formula  system  theory  result
gaseous TiCl4(OMe2)  -  PBE0-D3(BJ)  shortest Ti-Cl bond in the coordination sphere of the central atom 2.187 Å; longest Ti-Cl bond length, centre to ligand 2.212 Å; d_Ti-O (central atom-ligand bond) 2.309 Å; intrinsic atomic orbital (IAO) charge of the central Ti atom 1.21 e; Bader charge of the central Ti atom 2.12 e
gaseous TiCl3(dmp)  dmp: 3-dimethylaminopropyl  PBE0-D3(BJ)  shortest Ti-Cl bond in the coordination sphere of the central atom 2.220 Å; longest Ti-Cl bond length, centre to ligand 2.237 Å; d_Ti-C (central atom-ligand bond) 2.091 Å; d_Ti-N (central atom-ligand bond) 2.310 Å; intrinsic atomic orbital (IAO) charge of the central Ti atom 1.26 e; Bader charge of the central Ti atom 2.04 e
gaseous TiCl3(O2CH)⁻  doublet, anion of: trichloro(formato)titanium  ωB97X-D3(BJ)  minimum Ti–Cl distance between central atom and ligand 2.292 Å; maximum centre-to-ligand Ti–Cl distance 2.302 Å; minimum Ti–O distance between central atom and ligand 2.076 Å; maximum centre-to-ligand Ti–O distance 2.267 Å; smallest chlorine–titanium–chlorine angle 105 degrees; largest Cl–Ti–Cl bond angle 111 degrees
gaseous TiCl4(NH2Me)  -  PBE0-D3(BJ)  shortest Ti-Cl bond in the coordination sphere of the central atom 2.201 Å; longest Ti-Cl bond length, centre to ligand 2.215 Å; d_Ti-N (central atom-ligand bond) 2.279 Å; intrinsic atomic orbital (IAO) charge of the central Ti atom 1.22 e; Bader charge of the central Ti atom 2.11 e
gaseous TiCl3(OSiMe3)⁻  doublet, anion of: trichloro(trimethylsiloxo)titanium  ωB97X-D3(BJ)  minimum Ti–Cl distance between central atom and ligand 2.304 Å; maximum centre-to-ligand Ti–Cl distance 2.315 Å; interatomic distance d(Ti-O) 1.830 Å; smallest chlorine–titanium–chlorine angle 108 degrees; largest Cl–Ti–Cl bond angle 109 degrees; minimum Cl-Ti-O angle 102 degrees